InAl4P2As3 (Imm2), (100) surface, 8.0 Å film by optB86b-vdW → IP 5.3 eV
AuCu4 (Immm) by BEEF-vdW → density of electronic states g(E) within roughly 0.4 eV on either side of the Fermi level 0.287 states/eV per atom
CoTeO3 (Pnma) by GGA-PBEsol (remark: not the ground state) → B0 112 GPa
B19 TiPt by SCAN → density of electronic states g(E) within roughly 0.4 eV on either side of the Fermi level 0.816 states/eV per atom